DFT results

Formula; Space group; Functional; Result
skutterudite CeP₁₂Ru₄; -; r²SCAN; "rms displacement along one axis at 0 K (Ce) 0.038 Å; rms displacement along one axis at 0 K (Ru) 0.029 Å; rms displacement along one axis at 0 K (P) 0.043 Å"
rock salt holmium monoselenide; Fm-3m; r²SCAN; "rms displacement along one axis at 0 K (Ho) 0.038 Å; rms displacement along one axis at 0 K (Se) 0.040 Å"
BrClEu₂F₂; P4mm; r²SCAN; "rms displacement along one axis at 0 K (Eu) 0.037 Å; rms displacement along one axis at 0 K (Br) 0.046 Å; rms displacement along one axis at 0 K (Cl) 0.060 Å; rms displacement along one axis at 0 K (F) 0.063 Å"
BaCaF₇Sb; P2₁/c; r²SCAN; "rms displacement along one axis at 0 K (Ba) 0.042 Å; rms displacement along one axis at 0 K (Ca) 0.050 Å; rms displacement along one axis at 0 K (Sb) 0.038 Å; rms displacement along one axis at 0 K (F) 0.071 Å"
NiSiO3; C2/c; r²SCAN+U; "rms displacement along one axis at 0 K (Ni) 0.040 Å; rms displacement along one axis at 0 K (Si) 0.040 Å; rms displacement along one axis at 0 K (O) 0.055 Å"
Ba2BiScO6; Fm-3m; r²SCAN; "rms displacement along one axis at 0 K (Ba) 0.037 Å; rms displacement along one axis at 0 K (Bi) 0.025 Å; rms displacement along one axis at 0 K (Sc) 0.039 Å; rms displacement along one axis at 0 K (O) 0.064 Å"
D019 InTi₃; P6₃/mmc; r²SCAN; "rms displacement along one axis at 0 K (Ti) 0.044 Å; rms displacement along one axis at 0 K (In) 0.035 Å"
Mg₃S₂Se; Cc; r²SCAN; "rms displacement along one axis at 0 K (Mg) 0.060 Å; rms displacement along one axis at 0 K (Se) 0.046 Å; rms displacement along one axis at 0 K (S) 0.054 Å"
CaCd₂As₂ (calcium cadmium arsenide); P-3m1; r²SCAN; "rms displacement along one axis at 0 K (Ca) 0.056 Å; rms displacement along one axis at 0 K (Cd) 0.044 Å; rms displacement along one axis at 0 K (As) 0.043 Å"
Y₃InO₆ (yttrium indium oxide); Cmc2₁; r²SCAN; "rms displacement along one axis at 0 K (Y) 0.035 Å; rms displacement along one axis at 0 K (In) 0.036 Å; rms displacement along one axis at 0 K (O) 0.056 Å"
pentacopper silicide; Cmmm; r²SCAN; "rms displacement along one axis at 0 K (Cu) 0.043 Å; rms displacement along one axis at 0 K (Si) 0.051 Å"
Ti₅VC₆ (titanium vanadium carbide); C2/m; r²SCAN; "rms displacement along one axis at 0 K (Ti) 0.035 Å; rms displacement along one axis at 0 K (V) 0.039 Å; rms displacement along one axis at 0 K (C) 0.050 Å"
chromium metaphosphate; P2₁/c; r²SCAN+U; "rms displacement along one axis at 0 K (Cr) 0.037 Å; rms displacement along one axis at 0 K (P) 0.041 Å; rms displacement along one axis at 0 K (O) 0.060 Å"
spinel CdSc₂Se₄; -; r²SCAN+rVV10; "rms displacement along one axis at 0 K (Cd) 0.044 Å; rms displacement along one axis at 0 K (Sc) 0.050 Å; rms displacement along one axis at 0 K (Se) 0.043 Å"
Cs₂Te₅ (cesium telluride); Cmcm; r²SCAN+rVV10; "rms displacement along one axis at 0 K (Cs) 0.051 Å; rms displacement along one axis at 0 K (Te) 0.047 Å"
CrO₆SeY; P-31c; r²SCAN+U; "rms displacement along one axis at 0 K (Y) 0.036 Å; rms displacement along one axis at 0 K (Cr) 0.036 Å; rms displacement along one axis at 0 K (Se) 0.031 Å; rms displacement along one axis at 0 K (O) 0.053 Å"